Crystal & Space group & Functional & Result \\
\hline
Cu2Cd(SeO3)2Cl2 & No. 15 & r²SCAN+U & volume 15.5 Å³ per atom \\
Ca2Au7Zn2 & No. 12 & r²SCAN & absorption of a small sphere in water (400 to 700 nm) 31 μm²/μm³; absorption of a small sphere in water (700 to 1350 nm) 3.4 μm²/μm³ \\
Hf4C2BiSb & No. 187 & r²SCAN & resistivity times mean free path along worst axis 43.7 ×10⁻¹⁶ Ω m² \\
Ti2VRu3 & No. 123 & r²SCAN & reflectance (450 nm) 62 %; reflectance (550 nm) 64 %; reflectance (633 nm) 59 %; reflectance (650 nm) 58 % \\
BiMnCl6 & C2 & HSE & theoretical band gap 1.59 eV \\
LaRu3Ga2 & No. 191 & r²SCAN & bulk modulus 153 GPa \\
SrPd2InSi & No. 129 & r²SCAN & field gradient Vzz (Sr) 2.83 ×10²¹ V/m²; field gradient's asymmetry (Sr) 0.00; quadrupole coupling size (Sr) 20.9 MHz; highest NQR line (Sr) 3.48 MHz; field gradient Vzz (In) -6.00 ×10²¹ V/m²; field gradient's asymmetry (In) 0.00 \\
C18H20N2O4S2 & No. 2 & r²SCAN+rVV10 & elastic constant (C24) -19.0 GPa; elastic constant (C25) -8.3 GPa; elastic constant (C26) 14.9 GPa; elastic constant (C34) -5.3 GPa; elastic constant (C35) -2.1 GPa; elastic constant (C36) 3.9 GPa \\
CaRu6As4 & No. 187 & r²SCAN & mean Bader charge (Ca) 1.39 e; mean Bader charge (Ru) -0.08 e; mean Bader charge (As) -0.22 e \\
LaRhPF & P4/nmm & r²SCAN & shear modulus 72.5 GPa; Young's modulus 184 GPa; Poisson ratio 0.27; density 7.18 g/cm³; hydrostatic bulk modulus 131 GPa; universal anisotropy index 0.26 \\
In2GaSnSe6 & C2/c & r²SCAN+rVV10 & states at Fermi level with spin-orbit coupling 0.17 per eV per atom \\
ZrTi2Nb & No. 51 & r²SCAN & permittivity at 633 nm (ε1) -6.2; permittivity at 633 nm (ε2) 25 \\
MgHfZn6 & No. 38 & r²SCAN & bulk modulus 93 GPa \\
RbBiMnCl6 & P-31c & r²SCAN+U+rVV10 & theoretical band gap 4.06 eV \\
Ca6Bi3P & No. 12 & r²SCAN shifted to the HSE06 gap with spin–orbit coupling & refractive index at long wavelengths 3.15; electronic permittivity 9.90; refractive index at 589 nm 4.00; birefringence at long wavelengths 0.107; birefringence at 589 nm 0.178; onset of direct absorption at 1 per μm 1.03 eV \\
PbLa2F8 & C2/m & HSE & theoretical band gap 6.95 eV \\